Calculated properties

Compound; Space group; Case; Method; Remark; Result
(110) MgTaIr2 surface; #123; film thickness 4.2 Å; DFT-LDA; doubtful: it includes the strain energy of another functional's geometry; surface energy 2.5 J m-2
Al5P3As2; C2; (100) surface, 8.8 Å film; r²SCAN; -; "nearest-neighbor distance averaged over all atoms 2.368 angstrom; extent of the slab's atomic coordinates along the surface normal 8.205 angstrom; shortest interatomic distance 2.328 angstrom"